Calculated properties

formula & symmetry & functional & result & expt. \\
\hline
Ga₂Ge₃S₃Te₃ & R3m & r²SCAN+rVV10 & volumetric mass density 5.414 g cm⁻³; mean nearest-neighbor separation 2.611 Å; a 3.866 Å; cell length c 59.45 Å; mean first-shell distance ⟨R⟩ for the Ga site 2.686 Å & - \\
β-O & - & r²SCAN+D3(BJ) & volumetric mass density 1.630 g cm⁻³ & density 1.495 g/cm³ (β, crystallographic) \\
Ba2Zn7Tl & P-4m2 & r²SCAN & volumetric mass density 6.741 g cm⁻³; mean nearest-neighbor separation 2.830 Å; a 4.593 Å; cell length c 10.94 Å; ⟨d_NN⟩ (Tl site, 4-fold coordination) 2.778 Å & - \\
PtCsFrH₂ & I4mm & HSE & volumetric mass density 6.617 g cm⁻³; mean nearest-neighbor separation 2.285 Å & - \\
Rb3NaAu2As2 & Pm & HSE & volumetric mass density 5.404 g cm⁻³; mean nearest-neighbor separation 2.937 Å; a 6.474 Å; cell parameter along the b axis 6.288 Å; cell length c 6.417 Å; β angle of the conventional unit cell 104.5 deg & - \\
Pb₄SiGe₃ & R3m & r²SCAN & volumetric mass density 7.414 g cm⁻³; mean nearest-neighbor separation 2.645 Å; a 3.989 Å; cell length c 52.40 Å; ⟨d_NN⟩ (Pb site, 4-fold coordination) 3.090 Å & - \\
RbHgTlCl6 & P312 & HSE & volumetric mass density 3.894 g cm⁻³; mean nearest-neighbor separation 2.694 Å; a 6.893 Å; cell length c 7.286 Å; ⟨d_NN⟩ (Rb site, 6-fold coordination) 3.345 Å & - \\
Cu₄ZrLi & F-43m & r²SCAN & volumetric mass density 7.058 g cm⁻³; mean nearest-neighbor separation 2.576 Å; a 6.921 Å; ⟨d_NN⟩ (Li site, 16-fold coordination) 2.900 Å & - \\